First-principles data

When O vacancy in a-InGaZnO4 (number of atoms: 168, sample index: 5) is calculated with r2SCAN + transition-state theory (remark: a learned potential made the glass; not checked against measurements; corrected for the glass's own relaxation), the lg(D / cm² s⁻¹) at 100 °C, Fermi level at E_C, with trapping at charge 0 is -17.8, the lg(D / cm² s⁻¹) at 200 °C, Fermi level at E_C, with trapping at charge 0 is -14.4, the lg(D / cm² s⁻¹) at 300 °C, Fermi level at E_C, with trapping at charge 0 is -12.1 and the lg(D / cm² s⁻¹) at 400 °C, Fermi level at E_C, with trapping at charge 0 is -10.5.